{"formula": "HfSn2S4Se2", "sg": "C2/m", "case": "on the lattice of Sn2PtS4Se2", "xc": "r2SCAN+D3(BJ)", "⟨d_NN⟩ [Å]": 2.577, "average distance from the Hf site to its 6 nearest neighbors [Å]": 2.616}
{"formula": "Ga2SeS", "sg": "R3m", "case": "+2% biaxial strain in the (0001) plane, other dimensions held", "xc": "r2SCAN+D3(BJ)", "⟨d_NN⟩ [Å]": 2.412, "shortest S–neighbor distance in the first coordination shell [Å]": 2.379, "maximum first-shell S–neighbour separation r_max [Å]": 2.379}
{"formula": "CoAgS2", "sg": "P6_3/mmc", "case": "on the lattice of AgMnS2", "xc": "PBEsol", "⟨d_NN⟩ [Å]": 2.284, "average distance from the Co site to its 6 nearest neighbors [Å]": 2.219}
{"formula": "PtLaIn2", "sg": "Cmcm", "case": "on the lattice of Mg2LaPt", "xc": "r2SCAN", "⟨d_NN⟩ [Å]": 2.894, "average distance from the In site to its 12 nearest neighbors [Å]": 3.221}